DFT results

MACE-MPA-0 (machine-learned potential) run on AlGa3P2As2 (I4/mmm) finished: bulk modulus = 86 GPa
PBEsol run on trigonal CuRhF6 (P-31c) finished: bulk modulus = 59 GPa
PET-OMat-S (machine-learned potential) run on Zr5Ti3Cd4Au4 (Pm) finished: bulk modulus = 99 GPa
PET-OMat-S+D3(BJ) (machine-learned potential) run on orthorhombic ordered In0.2Ga0.8P0.8Sb0.2 (Imm2) finished: bulk modulus = 68 GPa
PBEsol run on Cd5S2SeTe2 (Cm) finished: bulk modulus = 50 GPa
r2SCAN run on tetragonal Cu4Ge (I4/m) finished: bulk modulus = 148 GPa
PET-OMat-S (machine-learned potential) run on orthorhombic TiRu6Si5 (Cmmm) finished: bulk modulus = 241 GPa
PET-OMAD-S (machine-learned potential) run on monoclinic ordered Mg0.8Zn0.2S0.6Se0.4 (Cm) finished: bulk modulus = 54 GPa
rev-vdW-DF2 run on monoclinic Be3Se2S (C2/m) finished: bulk modulus = 37 GPa
Stillinger-Weber (force field) run on monoclinic ordered Cd0.25Hg0.25Zn0.5Se0.625S0.375 (Pm) finished: bulk modulus = 67 GPa
PET-MAD-S 1.6 (machine-learned potential) run on orthorhombic ordered SrIn0.5Ga1.5S4 (P222) finished: bulk modulus = 38 GPa
MACE-MPA-0 (machine-learned potential) run on cubic NiCuTe (F-43m) finished: bulk modulus = 83 GPa
PBEsol run on trigonal Ru3Pt2Ni (P3m1) finished: bulk modulus = 301 GPa
PBEsol run on cubic WNiAl2 (Fm-3m) finished: bulk modulus = 174 GPa
PBEsol run on trigonal Co4Pd (P-3m1) finished: bulk modulus = 231 GPa
SevenNet-0 (machine-learned potential) run on monoclinic TiSi (C2/c) finished: bulk modulus = 138 GPa
r2SCAN run on Co2NiPt2 (Amm2) finished: bulk modulus = 228 GPa
PET-OMAD-S (machine-learned potential) run on orthorhombic CuPt7Au (Imm2) finished: bulk modulus = 242 GPa
PBEsol run on orthorhombic V3Mo (Immm) finished: bulk modulus = 216 GPa
r2SCAN run on tetragonal NiBi2O6 (P42/mnm) (remark: doubtful) finished: bulk modulus = 157 GPa
PET-OMat-S+D3(BJ) (machine-learned potential) run on monoclinic ordered Cs0.625Na0.375Te (Cm) finished: bulk modulus = 14 GPa
PBEsol run on orthorhombic Y3PSb2 (Fmmm) finished: bulk modulus = 72 GPa
r2SCAN run on orthorhombic CoCuAl2 (Cmme) finished: bulk modulus = 164 GPa
PBEsol run on monoclinic ordered Zn0.5Hg0.5S0.75Se0.25 (Pm) finished: bulk modulus = 65 GPa